clean m-HfO2(001), surface Hf atom (bonded to 6 O, and to F of the adsorbate; 1.0 Å below the adsorbate-free surface's top heavy atom) beside reacted SiF4 (split into F3Si (on Hf and O) and F (on Hf)), surface coverage 0.95 nm⁻² | PBEsol ΔSCF on r2SCAN+rVV10 geometries (remark: its lab check passed, but had no case like this; the surface is metastable, as it has a lower form; other products may be lower; less sure for a transition metal in a compound) | ΔBE(Hf 4f7/2) vs. the substrate peak: 0.00 eV